First-principles data

r²SCAN run on ruthenium in #194, diffusion of interstitial N, rate-limiting transition state for 3D diffusion, N adjacent to 3 Ru finished: energy ħω of the lower of the two N modes transverse to the diffusion path (frozen lattice) = 92 meV, higher vibrational energy ħω of N perpendicular to the migration path (host atoms fixed) = 96 meV
transition-state theory on optB88-vdW//r2SCAN+rVV10 (no better than guessing on published processes) run on bare Mo(110) versus amorphous Si3N4 with 4.3 NH2 and 4.3 NH per nm², initial uptake of MoCl5 after the inhibitor hexafluoroacetylacetone (enol) (100 Pa; a layer with a one-molecule gap in each cell wherever it stays), under 10 Pa of precursor (remark: r2SCAN+rVV10 missed its lab check on sticking probabilities; first steps on ideal surfaces, not a film's selectivity; one patch of a glass that a learned potential made; the slab has a lower form; this approach missed its lab check on selectivity; uptake on Mo(110) may be too high; uptake on Si3N4 is rough) finished: decadic logarithm of the uptake rate ratio r(Mo(110))/r(Si3N4) at 250 °C = 2.6, decadic logarithm of the uptake rate ratio r(Mo(110))/r(Si3N4) at 400 °C = 3.1, decadic logarithm of the uptake rate ratio r(Mo(110))/r(Si3N4) at 550 °C = 3.4
HSE06 on r2SCAN geometries run on amorphous In-Zn oxide (In:Zn = 1:1), Zn atom (bonded to 4 O; to 5 O without the defect; 2.93 Å from the defect) at interstitial H (charge -1; as H on metal; nearest metals In at 1.8 Å, Zn at 1.9 Å, In at 2.5 Å, In at 2.8 Å and Zn at 2.8 Å) (remark: such values missed their lab check; a learned potential made the glass; usually not the lowest form at this charge) finished: QCC C_Q for Zn-67 = 18.8 MHz
RPBE run on the MnP-type NiSi(010) / 15.8 O atoms per nm² / MnP-type NiSi(010) junction, listed from the bottom up, close-packed rows parallel (remark: the same calculation in r2SCAN missed its lab check; an idealized interface; the parted faces rebuild; a lower structure may exist) finished: smallest work of separation among the possible fracture planes = 0.55 J/m^2
rev-vdW-DF2 run on bare TiN(100), ordered monolayer of the thiol C11H24S (R-SH → RS* + ½ H2, R = undecyl), 3.2 molecules per nm², 2 per cell (remark: this kind of calculation missed its lab check; such tilts were far too large) finished: average tail tilt angle from the surface normal = 55 deg
r²SCAN run on β-Ga2O3:In (C2/m) with [In] = 1.6×10²¹ cm⁻³ (4.17% of the Ga sites), ordered neutral dopants, site CN = 6 (O neighbors), undoped-host lattice (r2SCAN), site sym. m, w/o SOC (remark: the same calculation in HSE06 missed its lab check) finished: theoretical doped-minus-undoped band gap difference using the host-like band edges = 0.029 eV
harmonic transition-state theory on optB88-vdW//rev-vdW-DF2 run on Si2H6* → SiH3SiH2* + H* on Si-terminated TiSi(210) (b < c < a) (remark: the same calculation in rev-vdW-DF2 missed its lab check on barriers; the barrier may be far too high, as the path may not begin at the reactant's lowest pose) finished: log10 of the reverse rate coefficient in s⁻¹ per surface site at 300 °C, for unit coverages of the reacting species = 8.0, log₁₀ of the surface reaction probability per collision from the gas phase at 300 °C = 0.0
RPBE//r2SCAN+rVV10 run on NiAl(110) bearing 9.7 F per nm² on the terrace, etch step *AlF2 + *F → AlF3(g) (the Al is an adatom, and takes F from the terrace), surface unit cell of 0.92 nm² (remark: not checked against measurements; other bonds change too) finished: reaction energy to the separated products = -0.41 eV, surface reaction energy before product desorption = -1.41 eV, E_des(product) = 0.99 eV, negative of the adsorption energy of the gaseous product in its most stable adsorbed form found = 0.67 eV
RPBE on rescaled rev-vdW-DF2 geometries run on single Br-for-Ti substitution 4.2 Å under the Al-terminated (110) face of γ-phase TiAl, indices given with respect to the four-atom unit cell (remark: the same calculation in rev-vdW-DF2 missed its lab check on pure metals) finished: formation energy of substitutional Br on the Ti site relative to HBr(g) − 1/2 H2(g) and Ti(s) = 2.89 eV
r2SCAN+rVV10//rev-vdW-DF2 run on reaction TiI4(g) + 10/3 SiH3CH3(g) → TiSi2(s) + 4/3 SiI3CH3(g) + 4 H2(g) + 2 CH4(g) (remark: this method missed its lab check, putting depositions too far uphill) finished: ZPE-uncorrected reaction energy (electronic energies only) = -0.84 eV, ΔrG at 200 °C, pi = 1 bar for every gas = -2.13 eV, ΔrG at 300 °C, pi = 1 bar for every gas = -2.39 eV, ΔrG at 400 °C, pi = 1 bar for every gas = -2.65 eV
ωB97M-V//PBE0-D3(BJ) run on gaseous Rh(iPr-amd)3, iPr-amd: N,N'-diisopropylacetamidinato finished: ground-state spin multiplicity = 1
RPBE on r2SCAN geometries run on Nb4N3 in #139, N-site Al, most stable of the symmetry-inequivalent sites, chemical-potential limits from the pure elements or the onset of spontaneous vacancies, other compounds neglected (remark: not checked against measurements) finished: dissolution energy of Al from bulk Al (Nb-rich) = 4.71 eV, dissolution energy of Al from bulk Al (N-rich) = 6.54 eV
r²SCAN run on interstitial H near the interface of amorphous Al2O3 on amorphous SiO2, 1.5 Å into the amorphous SiO2 from interface 2, bonded to 1 O at charge +1, bonded to 1 Al at charge -1 (remark: one site in one model; shallow levels aren't counted) finished: preferred charge state for a Fermi level at the valence band top of amorphous Al2O3 = 1 e, stable charge state at the CBM of amorphous Al2O3 = -1 e
r²SCAN run on IGZO in #10, Zn-site vacancy paired with an interstitial H atom, ordered cation arrangement, net magnetization 1 μB (q = 0), 0 μB (q = -1) (remark: one charge is never the lowest (negative U); such values missed their lab check) finished: effective mode energy in charge state 0, one-dimensional 0/-1 configuration coordinate = 26 meV, reorganization energy in charge state -1, from the optimized geometry of charge state 0 = 0.39 eV, SHR in charge state -1, from the geometry of charge state 0 = 7.4, effective mode energy in charge state -1, one-dimensional 0/-1 configuration coordinate = 34 meV, 0 K emission peak width (FWHM) for capture of a CBM electron by the 0 charge state = 0.36 eV
transition-state theory on r2SCAN+rVV10 run on H-free amorphous silicon oxycarbide with 9 at.% C (Si42C10O64 model), one Cl2 molecule, in the ring of 10 Si, 1 C and 9 O forming one cell's limiting constriction, whose centre lies 2.39 Å from the nearest atom of the undistorted network, shortest contact 2.62 Å for Cl···O (remark: not checked against measurements; the glass is a bond-switching model; may hold only below about 10^2 Pa; for the intact gas, which may also react with the glass; uncertain by an order of magnitude or more; a real film may be far more permeable) finished: log_10 of the 25 °C dilute-gas permeability through that cell, expressed in mol s⁻¹ m⁻¹ Pa⁻¹ = -32.6
LDA run on w-GaN:Gd with Gd at 16.7% of cation sites, (0001) film, -1% biaxial strain, Ga40Gd8N48 SQS cell, homogeneous polarization switching via the h-BN-like structure (remark: not checked against measurements) finished: ferroelectric switching energy barrier = 499.6 meV per formula unit, ΔE between final and initial polarization states, E_final − E_initial, with dopants kept on their original sites = 5.1 meV per formula unit